First-principles data

## Ti2TaMoSi4 (Pmm2)
r²SCAN results
electronic DOS in a window of about ±0.2 eV centered on the Fermi energy: 0.402 states/eV per atom

## ordered Ta0.5Nb0.5Al3 (C2/m), at 8 gigapascals
r²SCAN results
electronic DOS in a window of about ±0.2 eV centered on the Fermi energy: 0.109 states/eV per atom

## TaW2Mo2 (I4/mmm)
GGA-PBE results
electronic DOS in a window of about ±0.2 eV centered on the Fermi energy: 0.376 states/eV per atom

## Mn-Al-Sn compound MnAlSn (P4/nmm)
GGA-PBE results
electronic DOS in a window of about ±0.2 eV centered on the Fermi energy: 0.482 states/eV per atom
DOS spin polarization near EF: 13.14 %
maximum site-projected spin moment: 2.302 Bohr magnetons

## barium chromium antimonide (BaCrSb2) (I4/mmm), uniaxially strained by +2.4% along [100]
r²SCAN results
electronic DOS in a window of about ±0.2 eV centered on the Fermi energy: 0.729 states/eV per atom
maximum site-projected spin moment: 3.752 Bohr magnetons

## PtPdNi2 (I4/mmm)
SCAN results
electronic DOS in a window of about ±0.2 eV centered on the Fermi energy: 1.015 states/eV per atom
average Fermi velocity: 3.498 10⁵ m/s
DOS spin polarization near EF: -64.07 %
maximum site-projected spin moment: 0.995 Bohr magnetons

## Hf2Nb3 (Fmmm), +1.5% biaxial strain in the (100) plane, other dimensions held
DFT-LDA results
electronic DOS in a window of about ±0.2 eV centered on the Fermi energy: 1.626 states/eV per atom

## ordered Ge0.5Sn0.5TiC (P3m1)
SCAN results
electronic DOS in a window of about ±0.2 eV centered on the Fermi energy: 0.385 states/eV per atom

## bismuth telluride (BiTe) (R-3m), (0001) plane strained biaxially by +2.25%
GGA-PBE results
electronic DOS in a window of about ±0.2 eV centered on the Fermi energy: 0.606 states/eV per atom

## HfMoS4, sheet, +2.25% biaxial strain in its plane
GGA-PBEsol results
electronic DOS in a window of about ±0.2 eV centered on the Fermi energy: 0.556 states/eV per atom
energy relative to the unstrained structure: 12.96 meV atom⁻¹
average in-plane stress σ2D (+ tensile, − compressive): 2.892 N/m

## palladium manganese silicide (PdMnSi) (P-62m)
GGA-PBEsol results
electronic DOS in a window of about ±0.2 eV centered on the Fermi energy: 0.693 states/eV per atom
DOS spin polarization near EF: -26.01 %
maximum site-projected spin moment: 2.430 Bohr magnetons

## WC-type TaC (P-6m2)
GGA-PBEsol results
electronic DOS in a window of about ±0.2 eV centered on the Fermi energy: 0.810 states/eV per atom
average Fermi velocity: 3.760 10⁵ m/s